Computed values

Crystal & Case & Theory & Remark & Electron affinity [eV] \\
\hline
ordered W0.5Mo0.5Te2 & freestanding sheet, +1.6% in-plane biaxial strain & DFT (PBE) & - & 3.93 \\
InSe & sheet, -0.5% biaxial strain in its plane & r2SCAN+D4 & - & 4.15 \\
Sc3SbSe6 & freestanding sheet & DFT (PBE) & doubtful & 5.22 \\
PbSe & freestanding sheet & HSE06 hybrid DFT & - & 2.95 \\
SnO2 & freestanding sheet & DFT (PBE) & - & 5.90 \\
ScSbSeTe2 & sheet, -1% uniaxial strain along a shortest lattice vector & RPBE & doubtful & 4.66 \\
GeBiSbTe4 & freestanding sheet & PBE0@PBE & doubtful & 3.78 \\
GeSb2Se4 & sheet, -1.6% biaxial strain in its plane & vdW-DF-cx & doubtful & 4.44 \\
BiSb3S6 & freestanding sheet, +0.5% in-plane uniaxial strain perpendicular to the shortest lattice vector & DFT-LDA & doubtful & 3.90 \\
ordered GeAs0.5P0.5 & freestanding sheet & HSE06 hybrid DFT & doubtful & 3.58 \\
ordered WTe0.5Se1.5 & freestanding sheet & r2SCAN meta-GGA & doubtful & 3.90 \\
SnPt2S2Te3Se & sheet, -1.2% uniaxial strain along a shortest lattice vector & r2SCAN meta-GGA & doubtful & 4.20 \\